Calculated properties

Formula & Symmetry & Case & Functional & Remark & Result \\
\hline
FeB-type NiY & - & (100) slab, non-spin-polarized & r²SCAN & - & work function 2.56 eV \\
FeScSi & Pnma, No. 62 & - & r²SCAN & - & volume 15.4 Å³ per atom \\
⅓ CF3 + ⅓ CH3 + ⅓ CN on Ge(111) & - & - & PBEsol & counted from the hydrogen-terminated face & added surface stress -0.644 N/m \\
Li₅O₃H & P2₁/m, No. 11 & - & r²SCAN & - & net magnetic moment 0.00 μB per atom \\
Ba2SiSe4 & P21/m & K on Ba's site & r2SCAN+rVV10, against HSE06's band edges & - & dopant acceptor level above the valence-band top 0.65 eV; defect's deepest level, from the nearer band edge 0.65 eV \\
cubic AlCs₃F₆ & Fm3̄m, No. 225 & - & r²SCAN & - & formation energy -3.41 eV per atom \\
Cu₂YP₂ & P3̄m1, No. 164 & - & r²SCAN & - & net magnetic moment 0.00 μB per atom \\
PrPt3 & Pm-3m & - & r²SCAN & - & density 16.35 g/cm³; energy above competing phases 107 meV/atom; states at Fermi level 0.65 per eV per atom \\
Ba3PbN & Pm-3m & - & r2SCAN+rVV10 & the magnetic order is undecided & net magnetic moment 0.17 μB per atom \\
Al₃ZnAs₄ & P6₃mc, No. 186 & - & r²SCAN & - & net magnetic moment 0.00 μB per atom \\
SrCaO2 & R-3m & - & r²SCAN & - & density 4.30 g/cm³; energy above competing phases 29 meV/atom; cohesive energy 5.45 eV/atom \\
O3-type CrNaO₂ & - & - & r2SCAN+U & - & density 4.37 g/cm³ \\
TiP₄ & C2/c, No. 15 & - & r²SCAN & - & largest atomic moment 0.57 μB; magnetisation 0.00 T; size of the spin polarisation at Fermi level 0.0 %; lead of parallel spins over the best other order -17 meV per magnetic atom \\
dimethyltin diethylamide dimethylamide at a temperature of 200 °C & - & - & PBE-D3 & - & saddle energy on oxide -0.69 eV; reaction energy on oxide -0.69 eV; log10 of the selectivity for oxide 5.94; log10 of the exposure that coats the hole, in Pa·s 1.52; log10 of the slower surface's coated share -1.17 \\
SnS doped to 10^20.1 atoms/cm³ with sodium and to 10^19.8 atoms/cm³ with antimony (grown at 420 °C, anion share 1) & - & - & HSE (33% exact exchange) & - & acceptor level 0.00140 eV \\
Heusler GaZrNi₂ & - & - & r²SCAN & - & density 8.30 g/cm³; energy above competing phases 66 meV/atom; cohesive energy 5.00 eV/atom; states at Fermi level 0.80 per eV per atom \\